Simulation summary

DFT-HSE06 gives LiFeF4 [I-4] a largest spin moment on one atom of 4.078 μB.